Calculated properties

Task: estimate the DFT (r2SCAN) result for NaCa3Gd4Ti3Ta4NbO28 (P1, no. 1).
Answer: heat of formation -3.4 eV atom⁻¹

Q: What does DFT (r2SCAN) give for Fe8OsAl6Si9 (P-1, no. 2)?
A: The heat of formation is -0.3 eV atom⁻¹.

Task: estimate the DFT (r2SCAN) result for LaSb2O (Pmn21, no. 31).
Answer: heat of formation -1.7 eV atom⁻¹

Q: What does DFT (r2SCAN) give for KNi2In9 (P6/mmm, no. 191)?
A: The heat of formation is -0.2 eV atom⁻¹.

Task: estimate the r²SCAN+rVV10 result for KNbSe2 (P21/m).
Answer: heat of formation -1.2 eV atom⁻¹

Task: estimate the DFT (r2SCAN) result for Fe2GeN3 (Cmc21, no. 36).
Answer: heat of formation -0.1 eV atom⁻¹

Task: estimate the hybrid DFT (HSE06) result for BiAsO3 (P21/m, no. 11).
Answer: heat of formation -1.2 eV atom⁻¹

Task: estimate the DFT (r2SCAN) result for K2Ba5Sb3As (Cmcm).
Answer: heat of formation -1.1 eV atom⁻¹